Calculated properties

Crystal, Space group, Theory, Result
Y3NiCu2Al3, "P-62m, no. 189", DFT (PBEsol), bulk modulus B 92 GPa
Pt3Cu4Sn, "P-1, no. 2", r2SCAN+rVV10, calculated VBM–CBM gap 0.00 eV